Computed values

Compound; Space group; Theory; Average linear thermal expansion coefficient at 300 K (PBEsol) [10⁻⁶/K]; Mean linear CTE (300–1000 K, PBEsol) [10⁻⁶/K]; Grüneisen γ (PBEsol, 300 K); Thermal pressure coefficient αK_T at 300 K (PBEsol) [MPa/K]
lutetium nickel beryllium boride (Lu2NiBeB8); Amm2; PBEsol, quasi-harmonic to first order; 7.6; 9.7; 1.47; 4.47